formula	case	functional	remark	result
elementary step CH3CH2C* + * → CH3CHC* + H* on Ir(100)	-	RPBE//rev-vdW-DF2	not checked against measurements	ΔE_rxn (species adsorbed separately) 0.12 eV
cyclo[CCHCHCHCH]* → cyclo[CCCHCHCH]* + H* on Rh(100)	-	optB88-vdW//rev-vdW-DF2	not checked against measurements	ΔE_rxn (species adsorbed separately) 0.14 eV
the reaction C2* → 2 C* on Al/Co-terminated CoAl(110) precovered with 14.3 Al per nm²	0.91 nm² cell	RPBE//rev-vdW-DF2	not checked against measurements; an adsorbed state may be short-lived; the surface itself rearranges	ΔE_rxn (species adsorbed separately) -0.49 eV
reaction Ru(PF3)* → Ru* + PF3* on Ru(0001) precovered with 5.9 CO per nm²	periodic surface cell of 1.02 square nanometres	RPBE//rev-vdW-DF2	this method puts whole depositions too far uphill; a bond is so stretched that an adsorbate may be little more than its pieces; a ligand is bound by another atom than usual	ΔE_rxn (species adsorbed separately) -0.49 eV
surface step Zr(CH3O)(CH3)* → Zr(CH3)* + CH3O* on Al-terminated ZrAl3(110) with the D0₂₃ structure	-	optB88-vdW//rev-vdW-DF2	this method puts whole depositions too far uphill	ΔE_rxn (species adsorbed separately) 0.36 eV
reaction Al(acac)(CH3)2* → Al(acac)(CH3)* + CH3* on Al/Ru-terminated RuAl(110)	acac: acetylacetonate	rev-vdW-DF2	this method puts whole depositions too far uphill	ΔE_rxn (species adsorbed separately) -0.14 eV
H-covered Ge(110) with one adatom bound to each topmost Ge	etch step (*Ge)(*GeH)GeF2 → the surface without it + GeF2(g) (GeF2 leaving; once the site has reacted with 1 HF), lateral cell size: 1.36 nm²	HSE06-D3(BJ)//r2SCAN+rVV10	not checked against measurements	reaction energy to the adsorbed final state, before desorption 0.85 eV
AlN(10-10) with every surface Al capped by one NH2 and every surface N by one H	reaction N-AlEt2* + NH2 → N-AlEt(CH2CH2)* + NH3 (hydrogen abstraction by a radical; following N-H* + AlEt3 → N-AlEt2* + C2H6; the grafted Al is bonded to one N and one NH2 of the surface), computational cell spanning 0.93 nm^2	rev-vdW-DF2//r2SCAN+rVV10	not checked against measurements	energy of the separated products relative to the separated reactants -0.73 eV; ΔE_rxn from separated reactants to products still adsorbed on the surface -1.13 eV; ΔE for desorption of the volatile product 0.40 eV
cyclo[CH(SiH2)CHCHCHCH]* + * → cyclo[CH(SiH)CHCHCHCH]* + H* on Si/Ti-terminated TiSi2(131) in the C54 structure, Miller indices referred to axes with a < b < c	-	RPBE//rev-vdW-DF2	not checked against measurements; an adsorbate has partly split	ΔE_rxn (species adsorbed separately) -0.45 eV
amorphous Hf2Si2O5N2	reaction Si-N + HCl → Si-Cl + H-N of one molecule with one Si-N bond, at one 1.7 Å bond picked for a low transition state, with the attacked Si bonded to 3 O and 1 N, and the leaving N to 2 Si and 2 Hf at angles of 88°, 121° and 142° to the bond	rev-vdW-DF2 on r2SCAN+rVV10 geometries	the same calculation in r2SCAN+rVV10 missed its lab check on reaction energies; a learned potential made the glass; the search is unsure in glasses with a metal; the attacked bond doesn't fully break	ΔEr with respect to the isolated gas molecule and the empty glass host (exothermic if < 0) 0.58 eV
Si2H6* → 2 SiH3* on Si-terminated tetragonal MoSi2(112) with 6.5 Br/nm² preadsorbed	periodic surface cell of 1.24 square nanometres	RPBE//rev-vdW-DF2	not checked against measurements; the surface itself rearranges; the layer rearranges into a higher form than its reference, and a lower one may exist; the layer has a lower arrangement that the search missed	ΔE_rxn (species adsorbed separately) 1.15 eV
CH3OH(a) → CH3(a) + OH(a) on Mo(110) precovered with 1.7 × 10¹⁴ C6H6/cm²	periodic surface cell of 1.75 square nanometres	RPBE//rev-vdW-DF2	not checked against measurements	ΔE_rxn (species adsorbed separately) -1.44 eV